Task: estimate the r2SCAN+rVV10 result for the etch step (*N)3Si(NH2) + HF(g) → (*N)3SiF + NH3(g) (HF replacing NH2, with a neighbouring group of the surface as the proton's relay) on amorphous Si₃N₄ slab bearing 4.3 NH₂ and 4.3 NH per square nanometer of surface (at the Si that starts bonded to N at 1.73, N at 1.73, N at 1.79 and N at 1.79 Å, whose 1.73 Å bond breaks, 1.16 nm² cell) (remark: not checked against measurements; one patch of a glass that a learned potential made; one site of one small amorphous model; the surface is metastable, as it has a lower form).
Answer: reactant adsorption energy (negative if bound) -1.01 eV